Compound & Symmetry & Method & Remark & Energy relative to the Cmmm structure [meV/atom] \\
\hline
NbW & Cmme & PET-OMat-S (machine-learned potential) & - & -0.10 \\
tetragonal TiIr & - & RPA@r2SCAN & - & 11.15 \\
L12 Pt$_3$Cu & Pm$\bar{3}$m & DFT-HSE06 & doubtful: it includes the strain energy of another functional's geometry & 12.93 \\